Computed values

compound; symmetry; system; theory; result
orthorhombic LuAu2ScSe2S2; Pmc21; -; r²SCANh; "calculated smallest direct gap 2.45 eV; calculated E_g^SOC 2.34 eV; ρ_calc 7.52 g/cm³; energy above the convex hull of competing phases 79 meV per atom"
cubic bismuth indium telluride BiIn4Te3; Pm-3m; -; r²SCAN+rVV10; cell volume per atom 30 Å^3/atom
cubic Mo6O3Br8; Pm-3m; -; r²SCAN; "ρ_calc 4.67 g/cm³; energy above the convex hull of competing phases 219 meV per atom; cohesive energy E_c 4.03 eV per atom; DOS at E_F 0.63 per eV per atom"
monoclinic Li3Ti5Co3Ni2Ge5; C2; -; r²SCAN+rVV10; cell volume per atom 13 Å^3/atom
CsRbAgIn3Te6; C2/c; -; r²SCAN; magnetization M 0.0 μB per atom
ScNb2C2N; I4/mmm; -; r²SCAN; "shear modulus 198 GPa; elastic modulus 478 GPa"
Ba(IO3)2; C2/c; -; r²SCAN+rVV10; "shear modulus 20 GPa; elastic modulus 48 GPa"
tetragonal bismuth indium telluride BiIn3Te4; I4/mmm; (101) face; r²SCAN+rVV10; surface energy per unit area 0.4 J/m^2